{"formula": "cubic copper", "sg": "Fm3̄m", "case": "unsupported (110) film with a thickness of 1.77 nm, made, thickness 14 ML, temperature 300 K, current direction [11̄0]", "xc": "PBEsol on rescaled r2SCAN geometries", "remark": "not checked against measurements", "width-normalized ballistic conductance [G₀/nm]": 26.8, "ballistic conductance per unit cross-sectional area [×10¹⁵ S/m²]": 1.18, "Sharvin conductance per unit area relative to the bulk value": 0.995, "(σ/τ)/(σ/τ)_bulk at equal constant τ": 0.929}
{"formula": "cubic wolfram", "sg": "Im3̄m", "case": "unsupported (110) film with a thickness of 1.35 nm, made, thickness 6 ML, temperature 300 K, current direction [001]", "xc": "PBEsol + non-self-consistent spin-orbit coupling on rescaled r2SCAN geometries", "remark": "not checked against measurements", "width-normalized ballistic conductance [G₀/nm]": 19.1, "ballistic conductance per unit cross-sectional area [×10¹⁵ S/m²]": 1.11, "Sharvin conductance per unit area relative to the bulk value": 1.24, "(σ/τ)/(σ/τ)_bulk at equal constant τ": 1.07}
{"formula": "Ir", "sg": "Fm-3m", "case": "free-standing 1.11 nm thick (111) film, 5 atomic layers, with 7.8 F atoms/nm² adsorbed in an ordered layer on the top face, 300 K, current along [1-21]", "xc": "PBEsol + non-self-consistent spin-orbit coupling on rescaled r2SCAN geometries", "remark": "not checked against measurements", "ballistic electrical conductance per unit width with a rigid -0.2 eV shift of the Fermi level [G₀/nm]": 21.2, "ballistic electrical conductance per unit width with a rigid -0.1 eV shift of the Fermi level [G₀/nm]": 21.4, "ballistic electrical conductance per unit width with a rigid +0.1 eV shift of the Fermi level [G₀/nm]": 19.8, "ballistic electrical conductance per unit width with a rigid +0.2 eV shift of the Fermi level [G₀/nm]": 18.8}
{"formula": "cubic metallic silver", "sg": "Fm3̄m", "case": "unsupported (111) film with a thickness of 0.24 nm, made, 1-atomic-layer slab, [101̄] transport direction, 300 K", "xc": "PBEsol on rescaled r2SCAN geometries", "remark": "not checked against measurements", "ballistic electrical conductance per unit width with a rigid -0.2 eV shift of the Fermi level [G₀/nm]": 3.00, "ballistic electrical conductance per unit width with a rigid -0.1 eV shift of the Fermi level [G₀/nm]": 3.04, "ballistic electrical conductance per unit width with a rigid +0.1 eV shift of the Fermi level [G₀/nm]": 3.12, "ballistic electrical conductance per unit width with a rigid +0.2 eV shift of the Fermi level [G₀/nm]": 3.16}
{"formula": "cubic elemental tantalum", "sg": "Im3̄m", "case": "unsupported (110) film with a thickness of 3.98 nm, made, thickness 17 ML, temperature 300 K, current direction [11̄1̄]", "xc": "r²SCAN", "remark": "not checked against measurements", "width-normalized ballistic conductance [G₀/nm]": 71.3, "ballistic conductance per unit cross-sectional area [×10¹⁵ S/m²]": 1.39, "Sharvin conductance per unit area relative to the bulk value": 0.815, "(σ/τ)/(σ/τ)_bulk at equal constant τ": 0.687}
{"formula": "tetragonal titanium trialuminide", "sg": "I4/mmm", "case": "unsupported (001) film with a thickness of 0.64 nm, made, D022 structure, 3 atomic layers, both faces Al-terminated, 300 K, current along [010]", "xc": "RPBE on rescaled r2SCAN geometries", "remark": "not checked against measurements", "ballistic electrical conductance per unit width with a rigid -0.2 eV shift of the Fermi level [G₀/nm]": 3.06, "ballistic electrical conductance per unit width with a rigid -0.1 eV shift of the Fermi level [G₀/nm]": 3.51, "ballistic electrical conductance per unit width with a rigid +0.1 eV shift of the Fermi level [G₀/nm]": 5.92, "ballistic electrical conductance per unit width with a rigid +0.2 eV shift of the Fermi level [G₀/nm]": 5.82}
{"formula": "cubic rhodium aluminide", "sg": "Pm3̄m", "case": "unsupported (111) film with a thickness of 1.8 nm, made, 21 atomic layers, Al-terminated on both sides, T = 300 K, transport along [12̄1]", "xc": "PBEsol + non-self-consistent spin-orbit coupling on rescaled r2SCAN geometries", "remark": "not checked against measurements", "width-normalized ballistic conductance [G₀/nm]": 10.6, "ballistic conductance per unit cross-sectional area [×10¹⁵ S/m²]": 0.456, "Sharvin conductance per unit area relative to the bulk value": 1.05, "(σ/τ)/(σ/τ)_bulk at equal constant τ": 0.792}
{"formula": "NbAs", "sg": "I41md", "case": "free-standing 1.77 nm thick (001) film, 12 atomic layers, unlike faces with the top one Nb-terminated, with 8.3 F atoms/nm² adsorbed in an ordered layer on the top face, 300 K, current along the more conductive in-plane <100> axis", "xc": "RPBE on rescaled r2SCAN geometries", "remark": "not checked against measurements", "width-normalized ballistic conductance [G₀/nm]": 7.67, "ballistic conductance per unit cross-sectional area [×10¹⁵ S/m²]": 0.334, "Sharvin conductance per unit area relative to the bulk value": 6.23, "(σ/τ)/(σ/τ)_bulk at equal constant τ": 5.01, "ballistic conductance normalised by that of the bare film for the same transport direction": 1.29}
{"formula": "hexagonal elemental ruthenium", "sg": "P6₃/mmc", "case": "unsupported (0001) film with a thickness of 0.85 nm, made, thickness 4 ML, temperature 300 K, current direction [11̄00]", "xc": "PBEsol on rescaled r2SCAN geometries", "remark": "not checked against measurements", "ballistic electrical conductance per unit width with a rigid -0.2 eV shift of the Fermi level [G₀/nm]": 20.1, "ballistic electrical conductance per unit width with a rigid -0.1 eV shift of the Fermi level [G₀/nm]": 19.6, "ballistic electrical conductance per unit width with a rigid +0.1 eV shift of the Fermi level [G₀/nm]": 20.1, "ballistic electrical conductance per unit width with a rigid +0.2 eV shift of the Fermi level [G₀/nm]": 17.6}
{"formula": "hexagonal vanadium disilicide", "sg": "P6₂22", "case": "unsupported (0001) film with a thickness of 0.63 nm, made, thickness 3 ML, temperature 300 K, current direction [112̄0]", "xc": "PBEsol on rescaled r2SCAN geometries", "remark": "not checked against measurements", "ballistic electrical conductance per unit width with a rigid -0.2 eV shift of the Fermi level [G₀/nm]": 3.99, "ballistic electrical conductance per unit width with a rigid -0.1 eV shift of the Fermi level [G₀/nm]": 3.58, "ballistic electrical conductance per unit width with a rigid +0.1 eV shift of the Fermi level [G₀/nm]": 4.12, "ballistic electrical conductance per unit width with a rigid +0.2 eV shift of the Fermi level [G₀/nm]": 4.80}
{"formula": "orthorhombic nickel monosilicide", "sg": "Pnma", "case": "unsupported (010) film with a thickness of 1.34 nm, made, thickness 8 ML, temperature 300 K, current direction [001]", "xc": "r²SCAN", "remark": "not checked against measurements", "ballistic electrical conductance per unit width with a rigid -0.2 eV shift of the Fermi level [G₀/nm]": 6.69, "ballistic electrical conductance per unit width with a rigid -0.1 eV shift of the Fermi level [G₀/nm]": 8.34, "ballistic electrical conductance per unit width with a rigid +0.1 eV shift of the Fermi level [G₀/nm]": 7.87, "ballistic electrical conductance per unit width with a rigid +0.2 eV shift of the Fermi level [G₀/nm]": 7.57}
{"formula": "NiAl", "sg": "Pm-3m", "case": "free-standing 3 nm thick (100) film, 21 atomic layers, both faces Al-terminated, 300 K, current along [010]", "xc": "RPBE on rescaled r2SCAN geometries", "remark": "not checked against measurements", "ballistic electrical conductance per unit width with a rigid -0.2 eV shift of the Fermi level [G₀/nm]": 38.0, "ballistic electrical conductance per unit width with a rigid -0.1 eV shift of the Fermi level [G₀/nm]": 37.8, "ballistic electrical conductance per unit width with a rigid +0.1 eV shift of the Fermi level [G₀/nm]": 38.5, "ballistic electrical conductance per unit width with a rigid +0.2 eV shift of the Fermi level [G₀/nm]": 38.0}